First-principles data

Q: What does optB88-vdW//rev-vdW-DF2 give for the surface reaction BHN(C(CH3)(NCH3))(CH3)(ads) → Me-amd(ads) + BH(ads) on Ru(10-15) (Me-amd: N,N'-dimethylacetamidinate) (remark: the same calculation in rev-vdW-DF2 missed its lab check; a bond is so stretched that an adsorbate may be little more than its pieces; the barrier may be far too high, as the path may not begin at the reactant's lowest pose)?
A: The transition-state energy relative to the adsorbed reactant is 0.61 eV.

Task: estimate the r²SCAN+rVV10 result for the etch step (*O)Si(CH3)3 + H2O(g) → *OH + Si(CH3)3(OH)(g) (H2O breaking the last Si-O back bond) on α-cristobalite SiO2(101) with 2.4 OSiMe3 and 2.4 OH per nm² (1.63 nm² cell) (remark: not checked against measurements).
Answer: energy of adsorption before the reaction step (negative if bound) -0.81 eV, ΔEr from isolated reactants to desorbed products 0.13 eV, ΔE from separated reactants to adsorbed products, prior to desorption -0.74 eV and product desorption energy 0.87 eV

Q: What does r²SCAN on r²SCAN+rVV10 geometries give for one Xe atom in FSG (SiOF) with 7 at.% F (modeled as Si36F8O68) (remark: not checked against measurements; the glass is a bond-switching model)?
A: The solution energy E_sol at the lowest-energy site (gas-phase reference, negative = bound, median over 5 simulation cells) is 0.06 eV.

Task: estimate the r²SCAN with half a core hole result for a hydroxyl's O at interstitial H (charge +1) in a-InGaZnO4 at a low density of 5.24 g/cm³ (remark: such values missed their lab check; a learned potential made the glass; some sites aren't minima in HSE06; some sites include a lasting rearrangement of the glass).
Answer: O K-edge onset (σ = 0.25 Mb, 1 eV broadening, calibrated to expt. ZnO peak, avg. of 16 sites) 533.74 eV, photon energy at which the O K-edge absorption cross-section rises to 0.25 Mb (lowest of 16 sites, 1 eV broadening, calibrated on the experimental ZnO peak) 532.71 eV, O K-edge XANES onset energy (maximum across 16 sites, 0.25 Mb cross-section criterion, 1 eV broadening, energy scale aligned with the measured ZnO peak) 534.46 eV, site-to-site variation in the oxygen K-edge onset (1σ, 16 sites) 0.50 eV, ⟨E_onset⟩ of O K-edge XAS over the 3 sites bound to 1 Ga and 1 Zn (σ = 0.25 Mb, 1 eV smearing, energy scale set by the measured ZnO peak) 534.22 eV and ⟨E_onset⟩ of O K-edge XAS over the 3 sites bound to 2 In and 1 Zn (σ = 0.25 Mb, 1 eV smearing, energy scale set by the measured ZnO peak) 533.40 eV

Task: estimate the r²SCAN+rVV10 + harmonic transition-state theory on rescaled r²SCAN geometries and vibrations result for S_i diffusion in nickel monosilicide (NiSi) (#62) (at rest S takes a site of Ni and pushes that atom out, in the fastest direction, along [010]) (remark: not checked against measurements; the small cell strains the saddle, raising its energy; the barrier within one plane is at rougher settings; one saddle of the network is mostly a move of host atoms, with an assumed prefactor; an unconverged hop may be higher; a lower path may have been missed; most of the impurity would be trapped at vacancies, so a measured diffusivity would be lower).
Answer: log10 diffusivity (m²/s, T = 100 °C) -26.3, log10 diffusivity (m²/s, T = 400 °C) -17.7, log10 diffusivity (m²/s, T = 800 °C) -13.7, activation energy for diffusion from the Arrhenius slope at 400 °C 1.43 eV and base-10 logarithm of the Arrhenius prefactor for diffusion in m²/s at 400 °C -7.0

Task: estimate the r²SCAN+rVV10 on rescaled rev-vdW-DF2 geometries result for indiffusion of atomic fluorine at the aluminum/cobalt-terminated CoAl(110) surface (1.5 F atoms/nm², from its most stable site on the surface to that up to 2.15 Å deep) (remark: not checked against measurements; the slab may have a lower magnetic state).
Answer: overall electronic energy barrier (w/o ZPVE) 4.39 eV

Task: estimate the r²SCAN+rVV10 result for interstitial Ta in 2H-MoS2 (P63/mmc) (remark: this charge state isn't settled).
Answer: Bader charge of the Ta atom in charge state +1 1.62 e and Bader charge of the Ta atom in charge state 0 1.71 e

Q: What does RPBE//rev-vdW-DF2 give for Al(N(CH3)2)3Cl adsorbed on the Al-terminated γ-TiAl(110) surface (remark: the same calculation in rev-vdW-DF2 missed its lab check)?
A: The formation energy (reference states: Al(s), CH4(g), NH3(g), HCl(g), H2(g)) is 4.43 eV.